{"formula": "H3PO4-promoted aqueous-phase hydrolysis of the Si-O linkage in the Si(OH)F2-OSi(OH)3 cluster representing SiO2", "case": "plus 3 explicit H2O, etchant conc. 1 M, proceeding associatively on a path other than the lowest found", "xc": "ωB97M-V/SMD//B3LYP-D4", "remark": "this method missed its lab check", "overall free-energy barrier ΔG‡ (25 °C, largest climb from the reactants or any earlier minimum) [kJ mol⁻¹]": 61.1}